Computed values

Sr3GaSb3 (Cmce)
functional: r2SCAN with spin–orbit coupling
valence spin splitting: 0.00 meV
valence spin splitting coefficient α: 0.00 eV Å
conduction spin splitting: 0.00 meV
conduction spin splitting coefficient α: 0.00 eV Å

monoclinic C8H9NS (P21/c, #14)
functional: r2SCAN with spin–orbit coupling
valence spin splitting: 0.00 meV
valence spin splitting coefficient α: 0.00 eV Å
conduction spin splitting: 0.00 meV
conduction spin splitting coefficient α: 0.00 eV Å

BaZnZr2N4 (Cmcm)
functional: r2SCAN with spin–orbit coupling
valence spin splitting: 0.00 meV
valence spin splitting coefficient α: 0.00 eV Å
conduction spin splitting: 0.00 meV
conduction spin splitting coefficient α: 0.00 eV Å

triclinic C16H13BrN2O4S (P-1, #2)
functional: r2SCAN with spin–orbit coupling
valence spin splitting: 0.00 meV
valence spin splitting coefficient α: 0.00 eV Å
conduction spin splitting: 0.00 meV
conduction spin splitting coefficient α: 0.00 eV Å

monoclinic CsHg2Br (P21/m, #11)
functional: r2SCAN with spin–orbit coupling
valence spin splitting: 0.00 meV
valence spin splitting coefficient α: 0.00 eV Å
conduction spin splitting: 0.00 meV
conduction spin splitting coefficient α: 0.00 eV Å

monoclinic CaZn(TeO3)2 (C2/c, #15)
functional: r2SCAN with spin–orbit coupling
valence spin splitting: 0.00 meV
valence spin splitting coefficient α: 0.00 eV Å
conduction spin splitting: 0.00 meV
conduction spin splitting coefficient α: 0.00 eV Å

monoclinic ordered Sr0.5Ca0.5O2 (C2/m, #12)
functional: r2SCAN with spin–orbit coupling
valence spin splitting: 0.00 meV
valence spin splitting coefficient α: 0.00 eV Å
conduction spin splitting: 0.00 meV
conduction spin splitting coefficient α: 0.00 eV Å

monoclinic MgSn2Se4 (C2/m, #12)
functional: r2SCAN with spin–orbit coupling
valence spin splitting: 0.00 meV
valence spin splitting coefficient α: 0.00 eV Å
conduction spin splitting: 0.00 meV
conduction spin splitting coefficient α: 0.00 eV Å

BaPbGa4O8 (Imm2)
functional: r2SCAN with spin–orbit coupling
valence spin splitting: 3 meV
conduction spin splitting: 63 meV

trigonal ordered K0.5Na1.5SeO3 (P-3, #147)
functional: r2SCAN with spin–orbit coupling
valence spin splitting: 0.00 meV
valence spin splitting coefficient α: 0.00 eV Å
conduction spin splitting: 0.00 meV
conduction spin splitting coefficient α: 0.00 eV Å

monoclinic K3YSc2S6 (C2/m, #12)
functional: r2SCAN with spin–orbit coupling
valence spin splitting: 0.00 meV
valence spin splitting coefficient α: 0.00 eV Å
conduction spin splitting: 0.00 meV
conduction spin splitting coefficient α: 0.00 eV Å

α-RbN3 (I4/mcm, #140)
functional: r2SCAN with spin–orbit coupling
valence spin splitting: 0.00 meV
valence spin splitting coefficient α: 0.00 eV Å
conduction spin splitting: 0.00 meV
conduction spin splitting coefficient α: 0.00 eV Å